hydroxylated m-ZrO2(-111) slab with 4.5 bridge-bonded OH per nm² of surface, surface O atom (bonded to H and Zr, and to W of the adsorbate; 0.5 Å above the adsorbate-free surface's top heavy atom) beside intact adsorbed WF6, coverage 0.75 per nm² / r2SCAN on r2SCAN+rVV10 geometries (remark: a bond of the surface opens) / Bader atomic charge q(O) in the electronic ground state -1.23 e / Q_Bader of O (final state, incl. core-hole charge) -0.81 e
4H-SiC, S-for-C substitution next to a Si antisite on the C site, 4H polytype, charge +2, C1 symmetry, local vibrational mode: the 3rd highest of 3, mainly a stretch of Si-Si, in a phonon gap / RPBE at r2SCAN's lattice (remark: its lab check passed, but had no case like this) / mode frequency (harmonic) 638 cm-1